Calculated properties

| compound | symmetry | case | theory | remark | result | observed |
|---|---|---|---|---|---|---|
| BiCuOS | P4/nmm | - | hybrid DFT (HSE06) | - | optical permittivity ε_opt 9.34; optical index n 3.06; linear birefringence 0.190; below-gap reflectance 0.257; electronic polarizability α_e 11.3 Å³ per formula unit | - |
| tetragonal zinc dibromide | I41/acd, No. 142 | - | r²SCAN+rVV10 | - | mean on-site interatomic force constant (IFC) for Zn 109 N/m; mean on-site interatomic force constant (IFC) for Br 82 N/m | - |
| triclinic BiZn2VO6 | P-1, No. 2 | - | DFT (r2SCAN) | - | Bi a-axis RMS displacement at 298 K 0.085 Å; rms displacement u_rms of Bi along [010] at T = 298 K 0.080 Å; r.m.s. amplitude of thermal vibration of Bi along the c-axis at T = 298 K 0.088 Å; Zn a-axis RMS displacement at 298 K 0.094 Å; rms displacement u_rms of Zn along [010] at T = 298 K 0.089 Å; r.m.s. amplitude of thermal vibration of Zn along the c-axis at T = 298 K 0.106 Å | - |
| hexagonal LuAl3C3 | P63/mmc, No. 194 | - | DFT (r2SCAN) | - | optical permittivity ε_opt 9.80; optical index n 3.13; linear birefringence 0.104; below-gap reflectance 0.266; electronic polarizability α_e 15.1 Å³ per formula unit; ω_LO,max 847 cm^-1 | - |
| α-Zr2N2S | - | free holes | HSE06 + spin-orbit coupling | - | thermoelectric power (TEP) at 300 K with doping of 1e+18 per cubic centimetre 393 μV/K; thermoelectric power (TEP) at 300 K with doping of 1e+19 per cubic centimetre 204 μV/K; thermoelectric power (TEP) at 300 K with doping of 1e+20 per cubic centimetre 69 μV/K | - |
| hexagonal tungsten disulphide | P-6m2, No. 187 | - | r²SCAN and r²SCAN+rVV10 | - | static k value 9.4 | - |
| tetragonal Nb2Co2GaSb | I-42d, No. 122 | - | DFT (r2SCAN) | - | strongest infrared line wavenumber 262 cm^-1; intensity of the strongest infrared line 1893 km/mol; sum of IR intensities 4775 km/mol; ω_LO,max 329 cm^-1 | - |
| monoclinic BiGaTe | Pm, No. 6 | at 300 K | r²SCAN+rVV10 | - | median velocity of phonons carrying heat along the worst-conducting direction 0.78 km/s; median lifetime of heat-carrying phonons along the direction of lowest thermal conductivity 53 ps | - |
| RuAsP | Pmn21 | - | r²SCAN + spin-orbit coupling | The undoped crystal's own electrons and holes change the coefficient by 10 μV/K or more up to 10¹⁹ per cm³ at 600 K and up to 10²⁰ at 900 K, and the second set's often at heavier doping and lower temperature too. Those values hang on the gap, and on giving electrons and holes the same relaxation time. r2SCAN usually makes a gap too narrow. HSE06 gives these bands a gap of 0.95 eV | intrinsic thermopower at 300 K with a scattering rate proportional to the density of states -71 μV/K; intrinsic thermopower at 600 K with a scattering rate proportional to the density of states -112 μV/K; intrinsic thermopower at 900 K with a scattering rate proportional to the density of states -131 μV/K | - |
| monoclinic Ca6S5 | C2/m, No. 12 | at 600 K | r²SCAN+rVV10 | - | cubic-to-harmonic force ratio in percent at classical thermal displacements 25; four-phonon scattering as a percentage of all scattering of heat-carrying phonons 17 | - |
| tetragonal Hf2NbTe2 | I4/mmm, No. 139 | - | DFT (r2SCAN) | - | electrical resistivity at 300 K 39.0 μΩ cm | - |
| MnSnGeO6 | P42nm | at 600 K | r²SCAN+U | - | lattice component of thermal conductivity (κ_l) 10 W m⁻¹ K⁻¹; monoisotopic lattice thermal conductivity 10 W m⁻¹ K⁻¹; κ_ph with boundary scattering for 100 nm grains 7.1 W m⁻¹ K⁻¹; lattice thermal diffusivity 2.8 mm²/s; volumetric specific heat at constant volume 3.68 MJ/(m³ K); anharmonic linewidth/frequency (heat-capacity-weighted, %) 2.1 | - |
| monoclinic Sr2Hf3S8 | C2/m, No. 12 | at 300 K | r²SCAN+rVV10 | - | a-axis lattice thermal conductivity of a single 100 nm grain 1.8 W m⁻¹ K⁻¹; single-grain lattice thermal conductivity κ_l (b axis, 100 nm grain) 2.0 W m⁻¹ K⁻¹; lattice contribution to the thermal conductivity along c within one grain of size 100 nm 2.5 W m⁻¹ K⁻¹ | - |
| rhombohedral BiCr3(BO3)4 | R32, No. 155 | - | r²SCAN+U and HSE06 | - | maximum TSM electromechanical coupling k² 1.1 %; maximum e_31,f 0.48 C m⁻²; energy harvesting figure of merit in the optimum orientation 2.3 GPa | - |
| monoclinic bismuth nickel manganese oxide | C2/c, No. 15 | - | r²SCAN+U | - | μ_0M_s 0.50 T | Bi2NiMnO6 (C2): saturation moment per atom = 0.4 μB (bulk) |
| RbNaPb2As2 | P3m1 | - | r²SCAN+rVV10 | without LO-TO splitting | highest Γ-point phonon frequency 191 cm^-1 | - |
| monoclinic Ge2P2S6 | Pc, No. 7 | - | r²SCAN+rVV10 and r²SCAN | - | maximum longitudinal piezoelectric coefficient e_33* 0.87 C m⁻²; highest longitudinal piezoelectric charge constant d 33.9 pC/N; hydrostatic d coefficient magnitude 35.8 pC/N; max. longitudinal piezo voltage constant g 327 mV m/N; maximum thickness-mode electromechanical coupling coefficient k_t² 9.3 %; maximum e_31,f 0.48 C m⁻² | - |
| monoclinic magnesium pyrovanadate | C2/c, No. 15 | at 600 K | DFT (r2SCAN) | - | a-axis lattice thermal conductivity of a single 100 nm grain 1.7 W m⁻¹ K⁻¹; single-grain lattice thermal conductivity κ_l (b axis, 100 nm grain) 1.7 W m⁻¹ K⁻¹; lattice contribution to the thermal conductivity along c within one grain of size 100 nm 2.2 W m⁻¹ K⁻¹ | - |
| half-Heusler yttrium palladium bismuthide | F-43m, No. 216 | - | HSE06 + spin-orbit coupling | - | n_i at 300 K 2e+18 cm⁻³; n_i at 600 K 1.5e+19 cm⁻³; n_i at 900 K 3.9e+19 cm⁻³ | - |
| orthorhombic Mn2O3F | Amm2, No. 38 | at 300 K | r²SCAN+U | - | phonon frequency below which 50% of the heat is carried for a grain size of 100 nm 154 cm^-1; phonon frequency below which 90% of the heat is carried for a grain size of 100 nm 328 cm^-1 | - |
| tetragonal MgTiRh4Zn2 | P4/mmm, No. 123 | - | DFT (r2SCAN) | - | average vibrational frequency of the magnesium atoms 300 cm^-1; average vibrational frequency of the titanium atoms 207 cm^-1; average vibrational frequency of the rhodium atoms 155 cm^-1; average vibrational frequency of the zinc atoms 180 cm^-1 | - |
| SrCaGa4O8 | Imm2 | - | DFT (r2SCAN) | - | vibrational free energy at 50 K 65 meV/atom; vibrational free energy at 100 K 63 meV/atom; vibrational free energy at 200 K 52 meV/atom; vibrational free energy at 298 K 33 meV/atom; vibrational free energy at 600 K -60 meV/atom; vibrational free energy at 1000 K -239 meV/atom | - |
| Zr2FePdBi2 | I-42d | - | DFT (r2SCAN) | - | Kurtz–Perry effective second-harmonic generation coefficient d_KP 97.2 pm/V; maximum SHG coefficient d for parallel pump and harmonic polarizations 133 pm/V; Miller's rule coefficient Δ 0.013 pm/V | - |
| orthorhombic Sr3InP3 | Pnma, No. 62 | n-type conduction | HSE06 + spin-orbit coupling | - | thermoelectric power (TEP) at 600 K with doping of 1e+18 per cubic centimetre -525 μV/K; thermoelectric power (TEP) at 600 K with doping of 1e+19 per cubic centimetre -330 μV/K; thermoelectric power (TEP) at 600 K with doping of 1e+20 per cubic centimetre -152 μV/K | - |